Computed values

CuBSSe in Cc (+1.6% biaxial strain in the (100) plane) was studied in GGA-PBEsol, where its photon energy at which the absorption coefficient reaches 10 μm⁻¹ equals 2.602 eV, its reflectance (589 nm) equals 32.31 %, its n(589 nm) equals 3.634, its k at 589 nm equals 0.041, its n(193 nm) equals 2.649 and its k at 193 nm equals 1.844.

Hg2GeSe4 in I-42m, tetragonal was studied in r²SCAN, where its photon energy at which the absorption coefficient reaches 10 μm⁻¹ equals 2.068 eV, its reflectance (589 nm) equals 31.44 %, its n(589 nm) equals 3.474, its k at 589 nm equals 0.502, its n(193 nm) equals 1.937 and its k at 193 nm equals 1.515.

Within TASK, NbAu3Se3Te in R3m, rhombohedral is found to have a photon energy at which the absorption coefficient reaches 10 μm⁻¹ of 2.127 eV, a reflectance (589 nm) of 33.56 %, a n(589 nm) of 3.700, a k at 589 nm of 0.432, a n(193 nm) of 1.786 and a k at 193 nm of 0.923.

hexagonal lithium peroxide in P6_3/mmc, hexagonal (uniaxial strain ∥ [1-100]: +1.5%) was studied in GGA-PBEsol, where its photon energy at which the absorption coefficient reaches 10 μm⁻¹ equals 4.138 eV, its reflectance (589 nm) equals 10.88 %, its n(589 nm) equals 1.984, its k at 589 nm equals 0.026, its n(193 nm) equals 1.833 and its k at 193 nm equals 0.016.

SNF in P-42_1c, tetragonal (pressurized to 2 GPa) was studied in rev-vdW-DF2, where its photon energy at which the absorption coefficient reaches 10 μm⁻¹ equals 4.016 eV, its reflectance (589 nm) equals 13.35 %, its n(589 nm) equals 2.151, its k at 589 nm equals 0.000, its n(193 nm) equals 1.911 and its k at 193 nm equals 0.569.

Sr2FeAsO6 in I4/m (spins ferromagnetic) was studied in GGA-PBEsol, where its photon energy at which the absorption coefficient reaches 10 μm⁻¹ equals 1.680 eV, its reflectance (589 nm) equals 24.57 %, its n(589 nm) equals 2.599, its k at 589 nm equals 0.911 and its n(193 nm) equals 2.195.

ordered Cs2GeCl2I0.5Br1.5 in Amm2, orthorhombic was studied in HSE (remark: doubtful: the k-mesh, or the interpolation on it, may be too coarse), where its photon energy at which the absorption coefficient reaches 10 μm⁻¹ equals 2.586 eV, its reflectance (589 nm) equals 14.05 %, its n(589 nm) equals 2.199 and its k at 589 nm equals 0.000.

CuAu-type copper indium sulfide ((001) in-plane biaxial strain of -0.8%) was studied in GGA-PBEsol, where its photon energy at which the absorption coefficient reaches 10 μm⁻¹ equals 1.620 eV, its reflectance (589 nm) equals 27.18 %, its n(589 nm) equals 2.896, its k at 589 nm equals 0.854, its n(193 nm) equals 1.805 and its k at 193 nm equals 1.819. In the lab, unstrained CuInS2 (chalcopyrite, I-42d) shows a refractive index of 2.6.

TiPbAs2O8 in P-3, trigonal was studied in DD-RSH-CAM, where its photon energy at which the absorption coefficient reaches 10 μm⁻¹ equals 5.712 eV, its reflectance (589 nm) equals 11.11 %, its n(589 nm) equals 2.000, its k at 589 nm equals 0.000, its n(193 nm) equals 2.830 and its k at 193 nm equals 0.483.

rhombohedral BiBa2SbO6 ((0001) in-plane biaxial strain of -1%) was studied in QSGW, where its photon energy at which the absorption coefficient reaches 10 μm⁻¹ equals 4.969 eV, its reflectance (589 nm) equals 12.35 %, its n(589 nm) equals 2.084, its k at 589 nm equals 0.000, its n(193 nm) equals 2.489 and its k at 193 nm equals 0.618.

Within HSE, SnSc2CdO6 in R3, rhombohedral (uniaxial strain ∥ [0001]: -1%) is found to have a photon energy at which the absorption coefficient reaches 10 μm⁻¹ of 5.305 eV, a reflectance (589 nm) of 11.23 %, a n(589 nm) of 2.008, a k at 589 nm of 0.000, a n(193 nm) of 2.599 and a k at 193 nm of 0.507.

Within r²SCANh, chalcopyrite CuBSe2 ((100) in-plane biaxial strain of +1%) is found to have a photon energy at which the absorption coefficient reaches 10 μm⁻¹ of 3.224 eV, a reflectance (589 nm) of 26.22 %, a n(589 nm) of 3.099, a k at 589 nm of 0.000, a n(193 nm) of 2.777 and a k at 193 nm of 1.421.

SeOCl2 in P2_1/m, monoclinic (pressurized to 2 GPa) was studied in HSEsol, where its photon energy at which the absorption coefficient reaches 10 μm⁻¹ equals 4.270 eV, its reflectance (589 nm) equals 13.73 %, its n(589 nm) equals 2.177, its k at 589 nm equals 0.000, its n(193 nm) equals 1.462 and its k at 193 nm equals 1.212.

rhombohedral AgBiSe2 in R-3m (at 3 GPa) was studied in M11, where its photon energy at which the absorption coefficient reaches 10 μm⁻¹ equals 5.729 eV, its reflectance (589 nm) equals 26.34 %, its n(589 nm) equals 3.108, its k at 589 nm equals 0.000, its n(193 nm) equals 6.702 and its k at 193 nm equals 2.805.

Cd2As2O7 (cadmium pyroarsenate) in P-1, triclinic was studied in HSE, where its photon energy at which the absorption coefficient reaches 10 μm⁻¹ equals 5.301 eV, its reflectance (589 nm) equals 8.073 %, its n(589 nm) equals 1.794, its k at 589 nm equals 0.000, its n(193 nm) equals 2.096 and its k at 193 nm equals 0.397.

HgMg5S4Se2 in P3m1, trigonal ((11-20) in-plane biaxial strain of -1.5%) was studied in LAK, where its photon energy at which the absorption coefficient reaches 10 μm⁻¹ equals 3.901 eV, its reflectance (589 nm) equals 16.37 %, its n(589 nm) equals 2.329, its k at 589 nm equals 0.241, its n(193 nm) equals 2.961 and its k at 193 nm equals 1.202.

Within B1WC, Sr2HfTiO6 in P4/mmm (at 2.5 GPa) is found to have a photon energy at which the absorption coefficient reaches 10 μm⁻¹ of 4.509 eV, a reflectance (589 nm) of 13.08 %, a n(589 nm) of 2.133, a k at 589 nm of 0.000, a n(193 nm) of 2.000 and a k at 193 nm of 0.566.

Within GGA-PBEsol, HgPb3SSe3 in Pm, monoclinic is found to have a photon energy at which the absorption coefficient reaches 10 μm⁻¹ of 1.530 eV, a reflectance (589 nm) of 40.95 %, a n(589 nm) of 4.063, a k at 589 nm of 1.374, a n(193 nm) of 1.283 and a k at 193 nm of 1.594.

Within GGA-PBEsol, Zn2Be2NaP3 in R3m, rhombohedral (R3m configuration, 50% heteroatomic pairs) is found to have a photon energy at which the absorption coefficient reaches 10 μm⁻¹ of 1.869 eV, a reflectance (589 nm) of 34.32 %, a n(589 nm) of 3.746, a k at 589 nm of 0.538, a n(193 nm) of 1.027 and a k at 193 nm of 2.617.

Within SOGGA11-X, Y6ScAlN8 in P2/m is found to have a photon energy at which the absorption coefficient reaches 10 μm⁻¹ of 3.555 eV, a reflectance (589 nm) of 19.82 %, a n(589 nm) of 2.605, a k at 589 nm of 0.000, a n(193 nm) of 2.422 and a k at 193 nm of 1.024.

Within HSE, ordered Cs0.25Rb0.25K0.5SrBi in I4mm, tetragonal ((001) in-plane biaxial strain of -0.8%) is found to have a photon energy at which the absorption coefficient reaches 10 μm⁻¹ of 2.133 eV, a reflectance (589 nm) of 28.57 %, a n(589 nm) of 3.229, a k at 589 nm of 0.444, a n(193 nm) of 1.092 and a k at 193 nm of 1.096.

Be2Si2BiAs3 in C2, monoclinic was studied in mTASK, where its photon energy at which the absorption coefficient reaches 10 μm⁻¹ equals 2.956 eV, its reflectance (589 nm) equals 28.76 %, its n(589 nm) equals 3.313, its k at 589 nm equals 0.012, its n(193 nm) equals 2.057 and its k at 193 nm equals 2.694.

Al2Ga4N5P in Cm, monoclinic was studied in r²SCAN0, where its photon energy at which the absorption coefficient reaches 10 μm⁻¹ equals 4.795 eV, its reflectance (589 nm) equals 15.73 %, its n(589 nm) equals 2.315, its k at 589 nm equals 0.001, its n(193 nm) equals 3.088 and its k at 193 nm equals 0.663.

Within r²SCAN, AlInZn3Se6 in R3, rhombohedral is found to have a photon energy at which the absorption coefficient reaches 10 μm⁻¹ of 3.261 eV, a reflectance (589 nm) of 22.62 %, a n(589 nm) of 2.806, a k at 589 nm of 0.137, a n(193 nm) of 2.345 and a k at 193 nm of 2.029.